Computed values

Task: estimate the r2SCAN result for MgZn3(CO3)4 (space group R-3, No. 148).
Answer: B/G 2.14, v_l 7.19 km/s, speed of sound (transverse waves) 3.86 km/s, mean sound velocity v_m 4.31 km/s, Debye temperature 610 K and κ_min 1.9 W m-1 K-1

Task: estimate the r2SCAN result for Nb3Pd2Cu (space group P4/mmm, No. 123) (remark: metallic, and in good metals electrons carry most of the heat).
Answer: B/G 2.80, v_l 5.42 km/s, speed of sound (transverse waves) 2.66 km/s, mean sound velocity v_m 2.99 km/s, Debye temperature 356 K and κ_min 0.96 W m-1 K-1

Q: What does r2SCAN give for Sc8AsP3Se4 (space group R-3m) (remark: metallic, and in good metals electrons carry most of the heat)?
A: The B/G is 1.46, the v_l is 6.31 km/s, the speed of sound (transverse waves) is 3.78 km/s, the mean sound velocity v_m is 4.18 km/s, the Debye temperature is 460 K and the κ_min is 1.1 W m-1 K-1.

Q: What does r2SCAN give for Y2ScAs3 (space group P-3m1, No. 164) (remark: metallic, and in good metals electrons carry most of the heat)?
A: The B/G is 1.46, the v_l is 5.51 km/s, the speed of sound (transverse waves) is 3.29 km/s, the mean sound velocity v_m is 3.64 km/s, the Debye temperature is 380 K and the κ_min is 0.83 W m-1 K-1.